First-principles data

| Compound | Space group | observed | Method | Result |
|---|---|---|---|---|
| Hf2Zr3GaAl3 | P63/mcm | - | r2SCAN | density 7.35 g/cm³; energy above competing phases 69 meV/atom; cohesive energy 5.30 eV/atom; states at Fermi level 0.78 per eV per atom |
| FeCo2Ba3O8 | P1 | - | r2SCAN+U | density 5.91 g/cm³ |
| SrLi2GeO4 | I-42m | - | PBE | density 4.08 g/cm³; energy above competing phases -22 meV/atom; cohesive energy 4.86 eV/atom |
| ZnNi2Ge | Fm-3m | - | PBE | density 8.62 g/cm³; energy above competing phases 53 meV/atom; cohesive energy 3.81 eV/atom; states at Fermi level 0.52 per eV per atom |
| CsSr2ReO6 | P4/n | - | r2SCAN | density 6.26 g/cm³; energy above competing phases 18 meV/atom; cohesive energy 5.36 eV/atom |
| MnCa2O3Cl | P4/nmm | - | r2SCAN | density 3.61 g/cm³; energy above competing phases 20 meV/atom; cohesive energy 5.20 eV/atom |
| ZnPb2TeO6 | Fm-3m | - | r2SCAN | density 9.11 g/cm³; cohesive energy 3.93 eV/atom |
| YSnF7 | P21 | - | r2SCAN+rVV10 | density 4.36 g/cm³; energy above competing phases 10 meV/atom; cohesive energy 5.10 eV/atom |
| UFeAs2 | P4/nmm | - | r2SCAN | density 9.78 g/cm³; energy above competing phases -31 meV/atom; cohesive energy 4.66 eV/atom; states at Fermi level 0.23 per eV per atom |
| Ca4OF6 | P63mc | - | r2SCAN+rVV10 | density 3.21 g/cm³; energy above competing phases 105 meV/atom; cohesive energy 5.55 eV/atom |
| InAuPdGd | F-43m | - | r2SCAN | density 11.65 g/cm³; cohesive energy 4.24 eV/atom; states at Fermi level 0.52 per eV per atom |
| PtTl2Se2 | Cmmm | - | r2SCAN+rVV10 | density 9.74 g/cm³; energy above competing phases 25 meV/atom; cohesive energy 3.67 eV/atom |
| Ni2In-type GaPtMn | - | - | r2SCAN | density 11.74 g/cm³; energy above competing phases -40 meV/atom; cohesive energy 4.57 eV/atom; states at Fermi level 0.30 per eV per atom |
| VMgO3 | R-3 | - | PBEsol | density 4.16 g/cm³; states at Fermi level 0.48 per eV per atom |
| Fe2O3 | Cmc21 | Fe2O3 (α (hematite), R-3c): density = 5.26 g/cm³ | r2SCAN+U | density 3.33 g/cm³ |
| SnNaF3 | P63mc | - | r2SCAN | density 3.73 g/cm³; cohesive energy 4.01 eV/atom |
| RuNi2Li3O6 | C2 | - | r2SCAN+U | density 5.27 g/cm³ |
| PdTeBr6 | C2/c | - | r2SCAN+rVV10 | density 4.72 g/cm³; energy above competing phases 79 meV/atom; cohesive energy 2.30 eV/atom |
| GdNa2I5 | C2/m | - | r2SCAN+rVV10 | density 4.50 g/cm³; energy above competing phases 49 meV/atom; cohesive energy 3.21 eV/atom |
| Ti3Pt4 | R-3 | - | r2SCAN | density 13.96 g/cm³; energy above competing phases 55 meV/atom; cohesive energy 6.21 eV/atom; states at Fermi level 0.66 per eV per atom |
| RhNi | I41/amd | - | r2SCAN | density 10.81 g/cm³; energy above competing phases 29 meV/atom; cohesive energy 5.02 eV/atom; states at Fermi level 1.46 per eV per atom |
| AuBa2N | R-3m | - | r2SCAN+rVV10 | density 7.32 g/cm³; energy above competing phases 30 meV/atom; cohesive energy 3.96 eV/atom |
| RbHoF4 | P6/mmm | - | r2SCAN+rVV10 | density 4.93 g/cm³; energy above competing phases 103 meV/atom |
| jadeite-type AlNaGe2O6 | C2/c | - | r2SCAN | density 4.38 g/cm³; energy above competing phases -5 meV/atom; cohesive energy 5.20 eV/atom |